* LiBaNb2O6F (I-4m2): DFT (r2SCAN) nearest neighbours (Nb–O) 1.76 Å, nearest neighbours (Li–O) 2.11 Å, nearest neighbours (Nb–F) 2.58 Å, nearest neighbours (Ba–F) 2.73 Å
* LaNiSb (P63/mmc): DFT (r2SCAN) mean Bader charge (La) 1.54 e, mean Bader charge (Ni) -0.55 e, mean Bader charge (Sb) -1.00 e
* Ba2RhN (P4/mmm): r2SCAN+rVV10 field gradient Vzz (Ba) -28.0 ×10²¹ V/m², field gradient's asymmetry (Ba) 0.21, quadrupole coupling size (Ba) 160 MHz, highest NQR line (Ba) 80.5 MHz, field gradient Vzz (Rh) -17.6 ×10²¹ V/m², field gradient's asymmetry (Rh) 0.00
* KNa2HfF8 (P2/m): hybrid DFT (HSE06) calculated band gap 4.2 eV
* Cs3KSe2 (P-4m2): r2SCAN+rVV10 shifted to the HSE06 gap refractive index at long wavelengths 1.88, electronic permittivity 3.52, refractive index at 589 nm 1.98, birefringence at long wavelengths 0.001, birefringence at 589 nm 0.002, onset of direct absorption at 1 per μm 3.22 eV
* BaCaMg2Sn2 (P-3m1): DFT (r2SCAN) formation energy -0.6 eV per atom
* Sr5Pu3O12 (P-62m): DFT (r2SCAN) magnetic moment 0.5 μB per atom
* La6Mg23As (Fm-3m): DFT (r2SCAN) reflectance (450 nm) 59 %, reflectance (550 nm) 68 %, reflectance (633 nm) 70 %, reflectance (650 nm) 70 %
* Pd6Ag2Sn (C2/m): DFT (r2SCAN) resistivity times mean free path along worst axis 16.3 ×10⁻¹⁶ Ω m²
* HgZnTe2 (Pmn21): r2SCAN + spin-orbit coupling valence spin splitting 0.00 meV, conduction spin splitting 5 meV, conduction spin splitting coefficient α 0.59 eV Å
* Y6AlSb2 (P-62m): r2SCAN+rVV10 quadrupole coupling size (Sb) 25.5 MHz, highest NQR line (Sb) 7.64 MHz
* CsGa2P5O16 (Pc): r2SCAN shifted to the HSE06 gap onset of direct absorption at 1 per μm 7.66 eV, calculated onset above band gap 0.94 eV, onset of direct absorption at 10 per μm 8.46 eV, direct absorption at 589 nm 0.00 per μm, efficiency of an ideal solar cell 0.5 μm thick by direct absorption 0.0 %